When the (010) face of ordered Cd0.5Zn0.5S (Pmc2_1, #26) (6.9 Å thick layer) is calculated with GW (G0W0@PBEsol), the computed bandgap energy is 3.62 eV.